DFT results

orthorhombic Ru3Co3Nb2 (Pmmm, orthorhombic) | DFT (r2SCAN) | mean Bader atomic volume of niobium 12.2 Å^3 | mean Bader atomic volume of cobalt 12.0 Å^3 | mean Bader atomic volume of ruthenium 15.9 Å^3
rhombohedral Y8GeTe4S3 (R-3m, rhombohedral) | r2SCAN+rVV10 | mean Bader atomic volume of yttrium 16.4 Å^3 | mean Bader atomic volume of germanium 33.8 Å^3 | mean Bader atomic volume of tellurium 39.2 Å^3 | mean Bader atomic volume of sulfur 28.3 Å^3